First-principles data

Within MACE-MPA-0 (machine-learned potential), In₃B₂SbAs₄ (Imm2) (remark: without LO-TO splitting) is found to have a highest Γ-point phonon frequency of 409 cm⁻¹.
Mg₂Sc₂Ti (I4/mmm) was studied in LDA (remark: doubtful: it includes the strain energy of another functional's geometry), where its E_f equals 0.01 eV atom⁻¹.